Simulation summary

* Ba3SiTeS4 [I4/mcm]: HSEsol V/N 28.5 Å³/atom
* tetragonal TiRe₂ [I4/mmm]: GGA-PBE net spin moment 0.00 μB per atom
* rhombohedral ThTeSe [R3̄m]: r2SCAN+rVV10 net spin moment 0.00 μB per atom
* rhombohedral TlAl₅Cr₂O₁₂ [R3̄]: r2SCAN+rVV10 V/N 10.3 Å³/atom
* NaLiCoF4 [Cmcm]: GGA-PBE ΔHf -2.33 eV/atom
* CaMnTc2O6 [P21/m]: r2SCAN+U ΔHf -2.19 eV/atom
* hexagonal LiNi₂CuB₂ [P6₂22]: r²SCAN V/N 9.7 Å³/atom
* orthorhombic MgBe₂Se₃ [Cmc2₁]: HSE calculated smallest direct band-gap energy Eg,dir 3.97 eV
* Ca7LaRu [Cmcm]: r²SCAN V/N 39.1 Å³/atom
* tetragonal Mg₂PdPtTe₂ [P4̄m2]: r²SCAN ΔHf -0.73 eV/atom
* monoclinic Bi₂MnGaO₆ [Cm]: r2SCAN+U+rVV10 ΔHf -1.70 eV/atom
* hexagonal CrVN₂ [P6₃/mmc]: r²SCAN ΔHf -1.04 eV/atom
* LuRh2Ge2 [I4/mmm]: r²SCAN density ρ 10.28 g/cm^3, energy relative to competing phases 25 meV per atom, cohesive energy of the solid 5.47 eV/atom, DOS at EF 0.46 per eV per atom
* rhombohedral LiAsF₆ [R3̄]: r2SCAN+rVV10 density ρ 3.70 g/cm^3, energy relative to competing phases -141 meV per atom, cohesive energy of the solid 3.88 eV/atom
* orthorhombic Ni₃In₂ [Pnma]: r²SCAN V/N 14.9 Å³/atom
* orthorhombic Zr₂RuPtSb₂ [Pmc2₁]: r²SCAN ΔHf -0.76 eV/atom
* monoclinic CoMoO(PO₄) [C2/c], transition: Néel: r2SCAN+U fit to orders, Monte Carlo Néel temperature TN from a fit to the energies of magnetic orderings 134 K
* Tl3AlF6 [C2/m]: r²SCAN calculated band gap 4.18 eV
* rhombohedral GdNb₃WC₅ [R3m]: r²SCAN net spin moment 0.70 μB per atom
* tetragonal Ca₂YF₇ [I4/mmm]: r2SCAN+rVV10 V/N 12.0 Å³/atom
* NaAs [P212121]: HSEsol calculated smallest direct band-gap energy Eg,dir 1.21 eV, density ρ 3.44 g/cm^3, energy relative to competing phases 5 meV per atom
* rhombohedral Ta₂CuBe₃ [R3̄m]: r²SCAN V/N 11.9 Å³/atom
* orthorhombic BaInSn [Imm2]: r²SCAN net spin moment 0.00 μB per atom
* rhombohedral PbBiTe₂Br [R3̄m]: HSE calculated smallest direct band-gap energy Eg,dir 1.59 eV